trigonal Ba2SrMg6N6 (space group P-31m) / DFT-r2SCAN / ρ 4.296 g/cm^3 / average distance from each atom to its closest neighbor 2.303 Å / cell parameter a 6.333 Å / c-axis length 6.589 Å / Sr–neighbour distance averaged over the 6 closest atoms 2.834 Å / Ba–neighbour distance averaged over the 6 closest atoms 2.859 Å